Task: estimate the r2SCAN result for Y2O2Te (No. 164) (temperature: 300).
Answer: lattice thermal conductivity along c at 300 K by the Boltzmann equation in r2SCAN 9.90 W/(m K)

Task: estimate the r2SCAN result for MgGeTeO6 (No. 149) (temperature: 300, grain: 20).
Answer: lattice thermal conductivity along c at 300 K by the Boltzmann equation in r2SCAN 7.02 W/(m K)

Task: estimate the r2SCAN result for ZrSiO4 (No. 141) (temperature: 300).
Answer: lattice thermal conductivity along c at 300 K by the Boltzmann equation in r2SCAN 23.74 W/(m K)
Experimentally, it has a thermal conductivity of 4.8 W/(m K) (zircon, along c, 298 K).

Q: What does r2SCAN+rVV10 give for YTa3S6 (No. 182) (temperature: 300)?
A: The lattice thermal conductivity along c at 300 K by the Boltzmann equation in r2SCAN is 6.53 W/(m K).

Task: estimate the r2SCAN result for CsIn(TeO3)BrCl (No. 2) (temperature: 300).
Answer: lattice thermal conductivity along c at 300 K by the Boltzmann equation in r2SCAN 0.35 W/(m K)

Q: What does r2SCAN give for PbTeO3 (No. 76) (temperature: 300)?
A: The lattice thermal conductivity along c at 300 K by the Boltzmann equation in r2SCAN is 0.70 W/(m K).

Task: estimate the r2SCAN result for Pb4HfSn2TeO13 (No. 4) (temperature: 300).
Answer: lattice thermal conductivity along c at 300 K by the Boltzmann equation in r2SCAN 0.91 W/(m K)

Task: estimate the r2SCAN result for AlSiPN4 (No. 11) (temperature: 300, grain: 20).
Answer: lattice thermal conductivity along c at 300 K by the Boltzmann equation in r2SCAN 66.14 W/(m K)

Q: What does r2SCAN give for La3AgIn2Se8 (No. 122) (temperature: 300)?
A: The lattice thermal conductivity along c at 300 K by the Boltzmann equation in r2SCAN is 0.46 W/(m K).

Task: estimate the r2SCAN+rVV10 result for Pd3P4S2 (No. 61) (temperature: 300).
Answer: lattice thermal conductivity along c at 300 K by the Boltzmann equation in r2SCAN 30.36 W/(m K)

Q: What does r2SCAN give for ordered Cs2Hg1.5Zn1.5GeSe6 (No. 15) (temperature: 300)?
A: The lattice thermal conductivity along c at 300 K by the Boltzmann equation in r2SCAN is 0.25 W/(m K).

Q: What does r2SCAN give for zircon-type YAsO4 (temperature: 300)?
A: The lattice thermal conductivity along c at 300 K by the Boltzmann equation in r2SCAN is 18.04 W/(m K).

Q: What does r2SCAN give for AuScO2 (No. 166) (temperature: 300)?
A: The lattice thermal conductivity along c at 300 K by the Boltzmann equation in r2SCAN is 22.04 W/(m K).

Task: estimate the r2SCAN result for Cs2Pd3Te4 (No. 69) (temperature: 300).
Answer: lattice thermal conductivity along c at 300 K by the Boltzmann equation in r2SCAN 0.23 W/(m K)

Q: What does r2SCAN give for tetragonal perovskite PbTiO3 (temperature: 300)?
A: The lattice thermal conductivity along c at 300 K by the Boltzmann equation in r2SCAN is 3.95 W/(m K).
In experiments on it, the thermal conductivity is 2 W/(m K) (single crystal).

Q: What does r2SCAN+rVV10 give for Sn13Te10S3 (R3) (temperature: 300)?
A: The lattice thermal conductivity along c at 300 K by the Boltzmann equation in r2SCAN is 0.59 W/(m K).

Task: estimate the r2SCAN result for ordered KGa0.5Al0.5Sn2 (No. 4) (temperature: 300).
Answer: lattice thermal conductivity along c at 300 K by the Boltzmann equation in r2SCAN 1.32 W/(m K)

Task: estimate the r2SCAN result for K10Zn4Ge4S17 (No. 119) (temperature: 300).
Answer: lattice thermal conductivity along c at 300 K by the Boltzmann equation in r2SCAN 0.42 W/(m K)

Task: estimate the r2SCAN result for NaCoGe2O6 (Cm) (temperature: 300).
Answer: lattice thermal conductivity along c at 300 K by the Boltzmann equation in r2SCAN 2.27 W/(m K)